DFT results

[r²SCAN] Rh (Fm-3m), in uniaxial strain normal to (100), lateral lattice held (remark: run without spin, though a magnetic state lies lower at the highest stress; past the first instability in r2SCAN): length of the most stretched Rh–Rh bond at 30% tensile strain = 3.116 angstrom